DFT results

1. In4Ga2As3Sb3 [P1], neutral In-on-As antisite (site 3 of 3), 36-atom cell: DFT-r2SCAN calculated HOMO-LUMO energy gap ΔEHL 0.000 eV
2. (1 1 0)-oriented NiY2F8 surface [C2/m], 16.5-Å-thick slab: DFT-r2SCAN IP 5.6 eV
3. Ga2In4Te3Se3 [Cm], 2D slab, 1 layer thick: r2SCAN+D3(BJ) energy of cleavage 0.3 J/m^2
4. α-Si3N4, Te_{Si} (site 2 of 2), sublattice concentration 1/12: DFT-HSE06 (remark: doubtful: it includes the strain energy of another functional's geometry) substitutional energy 8.6 eV
5. VMoWSe6 [Cm], 2D slab, 1 layer thick: BEEF-vdW IP 5.5 eV
6. Pt2Hf2Sc [P4/mbm]: DFT (LDA) N(E) within ~0.4 eV of EF 0.953 states/eV per atom
7. RbKS [Pnma]: DFT-PBEsol formation enthalpy -1.1 eV per atom
8. Fe3Mn [P63/mmc]: DFT-r2SCAN N(E) within ~0.2 eV of EF 0.677 states/eV per atom, electron spin polarization in an energy window around EF -58.22 %, maximum local spin moment 3.808 μ_B
9. GaNi4V [P-1]: BEEF-vdW N(E) within ~0.4 eV of EF 0.920 states/eV per atom
10. ScTi3As2 [I4mm], neutral Sc vacancy, 30-atom cell: DFT-r2SCAN mean radial displacement of the defect's first coordination shell (positive outward) -0.033 Å, largest displacement of a host atom 0.051 Å
11. CaMg14Zr [P-6m2], neutral Mg vacancy (next to 1 Ca, 10 Mg and 1 Zr), 32-atom cell: DFT-HSE06 (remark: doubtful) N(E) within ~0.4 eV of EF 0.433 states/eV per atom
12. Li8TeSe3O16 [P2]: DFT-HSE06 calculated band-gap energy 3.9 eV